First-principles data

When the reaction Mo(N(CH3)2)* → Mo(CH3NCH2)* + H* on Mo(110) is calculated with optB88-vdW//rev-vdW-DF2 (remark: this method puts whole depositions too far uphill), the surface reaction energy ΔE, each adsorbate in its own cell is -0.63 eV.